Calculated properties

With r2SCAN+rVV10, we obtain for the reaction Si (adatom) + Ga (top layer) → Si (top layer) + Ga (adatom) (incorporation of an adatom) on clean GaSb(110) (1.58 nm² cell) (remark: not checked against measurements) an incorporation energy (negative if favorable) of -0.68 eV.